Computed values

crystal; case; functional; Bader charge of the reacting Be atom at the transition state [e]; Bader charge of the reacting Ga atom at the transition state [e]
unpassivated clean GaN(10-10) surface; reaction Be (adatom) + Ga (top layer) → Be (top layer) + Ga (adatom) (an adatom's exchange into the top layer), 1.32 nm² surface cell; r2SCAN+rVV10; 1.61; 0.42